Calculated properties

At the LC-ωPBE-D3(BJ)/SMD//B3LYP-D4 level, aqueous Si-O scission with F⁻ as the etching species (SiF3-OSiH3 cluster for SiO2) (microsolvated by 4 extra waters, 1 mol/L etchant, associative route) (remark: this method missed its lab check) shows a relative Gibbs energy of intermediate 1 (adduct, 25 °C, separated reactants = 0) of -25.5 kJ/mol, a ΔG_TS2 relative to the free reactants (Si-O bond forming, T = 25 °C) of -8.6 kJ/mol, a second-intermediate free energy referenced to the free reactants (adduct, 25 °C) of -28.0 kJ/mol, a G(INT3, adduct) − G(separated reactants) at 25 °C of 4.6 kJ/mol, a ΔG for forming the fourth intermediate, an adduct, from the isolated reactants at 25 °C of -8.5 kJ/mol and a Gibbs energy change from the separated reactants to the fifth transition state (Si–O bond rupture) at 25 °C of -1.0 kJ/mol.